DFT results

tetragonal Li$_7$O$_2$Cl$_3$ (I4/mmm, No. 139), at 3 GPa; HSE06; calculated minimum direct energy gap: 6.872 eV
monoclinic In$_4$NSbPAs (Cm, No. 8), uniaxial strain ∥ [010]: +0.75%; r2SCAN (remark: without LO-TO splitting); highest optical phonon frequency at Γ: 496 cm⁻¹
BeCdSe2 (Pmc21); LDA; orientationally averaged effective hole mass (harmonic average): 0.334 mₑ
rhombohedral CuRhSe$_2$ (R$\bar{3}$m, No. 166); r2SCAN; calculated density: 7.863 g/cm3; average nearest-neighbor distance: 2.556 Å; unit-cell edge length a: 3.636 Å; c: 17.95 Å; mean bond length between the Cu site and its 6 nearest neighbours: 2.623 Å
Cs₂ThBr₅I (I4mm), -0.8% uniaxial strain along [100]; PBE0; calculated band-gap energy: 5.59 eV
hexagonal W$_2$N (ditungsten nitride) (P6$_3$/mmc, No. 194); HSEsol; lowest zone-center optical phonon frequency (negative if imaginary): 57.65 cm⁻¹
TaNi2In (Fm-3m); PBEsol; formation energy: -0.21 eV per atom
cubic SrYAl$_4$ (F$\bar{4}$3m, No. 216), biaxially strained by +1% in the (110) plane; PBEsol; average DOS within approximately ±0.2 eV of the Fermi level: 0.577 states/eV per atom; strain-induced change in total energy: 1.892 meV/atom; average in-plane normal stress (+ tensile, − compressive): 1.394 GPa
orthorhombic HgMg$_3$TeSe$_3$ (Amm2, No. 38); TM; formation energy: -0.88 eV per atom
tetragonal KHI$_2$ (I4/mcm, No. 140), biaxially strained by +1.5% in the (001) plane; HSE06; lowest zone-center optical phonon frequency (negative if imaginary): 24.87 cm⁻¹
rhombohedral Zr$_2$VAl$_3$ (R$\bar{3}$m, No. 166); PBEsol+SOC; average DOS within approximately ±0.2 eV of the Fermi level: 0.997 states/eV per atom; largest atomic spin magnetic moment: 0.295 Bohr magnetons; largest magnitude of the atomic orbital moment μ$_L$: 0.016 Bohr magnetons
Rb2TiCl2Br4 (C2/m); mTASK (remark: doubtful); electron effective mass: 4.88 mₑ
tetragonal V$_2$Pb (I4/mmm, No. 139); r2SCAN; V/N: 16.6 A^3/atom
hexagonal Mg$_2$Si (dimagnesium silicide) (P$\bar{6}$2m, No. 189); r2SCAN; calculated density: 2.182 g/cm3; average nearest-neighbor distance: 2.733 Å; unit-cell edge length a: 7.042 Å; c: 4.077 Å; mean bond length between the Si site and its 9 nearest neighbours: 2.827 Å [measured: Mg2Si (fluorite, Fm-3m): density = 1.95 g/cm³ (calculated from lattice constant)]
cubic Nb$_3$Rh (Pm$\bar{3}$n, No. 223), uniaxial strain ∥ [110]: -0.5%; r²SCAN+SOC; average DOS within approximately ±0.2 eV of the Fermi level: 0.660 states/eV per atom; strain-induced change in total energy: 0.300 meV/atom; uniaxial stress (+ tensile, − compressive): -1.094 GPa
RbLiWO4 (I-4), -3.6% uniaxial strain along [001]; r²SCAN0; calculated minimum direct energy gap: 7.708 eV; strain-induced change in total energy: 2.038 meV/atom; uniaxial stress (+ tensile, − compressive): -1.071 GPa